r2SCAN run on ruthenium/aluminum antimonide (110) Schottky contact finished: areal energy density of the interface = 0.886 J m⁻²
r2SCAN run on Gd5Si3/germanium(100) Schottky contact finished: areal energy density of the interface = -0.509 J m⁻²
r2SCAN run on nickel monosilicide/zinc telluride (001) Schottky contact finished: areal energy density of the interface = 1.57 J m⁻²
r2SCAN run on niobium disilicide/cadmium telluride (110) Schottky contact finished: areal energy density of the interface = 1.44 J m⁻²
r2SCAN run on beryllium/Ga2AsP(001) Schottky contact finished: areal energy density of the interface = 1.60 J m⁻²
r2SCAN run on Nb on Ge(111) finished: areal energy density of the interface = 0.0646 J m⁻²
r2SCAN run on Cr on Si(001) finished: areal energy density of the interface = 0.886 J m⁻²
r2SCAN run on lanthanum monosilicide/Cd2SeTe(110) Schottky contact finished: areal energy density of the interface = -1.05 J m⁻²
r2SCAN run on Lu on GaSb(001) finished: areal energy density of the interface = -1.62 J m⁻²
r2SCAN run on chromium/InAlP2(001) Schottky contact finished: areal energy density of the interface = 1.04 J m⁻²
r2SCAN run on gadolinium/gallium antimonide (110) Schottky contact finished: areal energy density of the interface = -3.02 J m⁻²
r2SCAN run on dinickel silicide/cadmium sulfide (0001) Schottky contact finished: areal energy density of the interface = 1.38 J m⁻²